{"compound": "orthorhombic cesium copper arsenide Cs2CuAs", "space_group": "Cmcm", "method": "MS-PBEl", "hole conductivity effective mass (directional harmonic mean) [mₑ]": 1.309}
{"compound": "orthorhombic ordered Cs0.5Rb1.5CaH4", "space_group": "Amm2", "method": "DFT-r2SCAN", "hole conductivity effective mass (directional harmonic mean) [mₑ]": 1.450, "E_mix (ref. Cs2CaH4 and Rb2CaH4, both I4/mmm) [meV atom⁻¹]": 3.028}
{"compound": "cubic Sr2NF", "space_group": "Fd-3m", "method": "DFT-r2SCAN", "remark": "doubtful", "hole conductivity effective mass (directional harmonic mean) [mₑ]": 5.522}
{"compound": "monoclinic PbGeI4", "space_group": "C2/m", "system": "2D form, 4 ML", "method": "DFT (LDA)", "remark": "doubtful", "hole conductivity effective mass (directional harmonic mean) [mₑ]": 1.360}
{"compound": "tetragonal Na2ZnSiSe4", "space_group": "I-4", "method": "DFT-PBEsol", "hole conductivity effective mass (directional harmonic mean) [mₑ]": 0.498, "C11 [GPa]": 62.68, "C12 [GPa]": 24.78, "C13 [GPa]": 27.08, "C33 [GPa]": 24.54}
{"compound": "rhombohedral MgY2GeO6", "space_group": "R-3", "method": "HISS", "remark": "doubtful", "hole conductivity effective mass (directional harmonic mean) [mₑ]": 1.133}
{"compound": "monoclinic Mg3S2Te", "space_group": "Cm", "method": "DFT-r2SCAN", "hole conductivity effective mass (directional harmonic mean) [mₑ]": 0.651}
{"compound": "monoclinic Mg3SeS2", "space_group": "Pm", "method": "r²SCAN+rVV10", "hole conductivity effective mass (directional harmonic mean) [mₑ]": 0.787}